* clean (0001)-oriented α-Al₂O₃ surface, surface Al atom (bonded to 3 O, and to O of the adsorbate; 0.3 Å above the adsorbate-free surface's top heavy atom; one of 2 alike) beside intact adsorbed CoCp(CO)2, coverage = 0.73/nm2: PBEsol ΔSCF on r2SCAN+rVV10 geometries (remark: its lab check passed, but had no case like this) Al 2p3/2 BE shift from the substrate signal 0.16 eV